Computed values

[hybrid DFT (HSE06)] tetragonal spinel LiZnNbO4 (P4_322): calculated least direct gap = 4.75 eV
[r2SCAN, against HSE06's band edges] Ga3SiCN3 (Pm), Bi_Si: defect's donor level, below the conduction-band bottom = 1.11 eV, defect's acceptor level, above the valence-band top = 3.14 eV, defect's deepest level, from the nearer band edge = 1.11 eV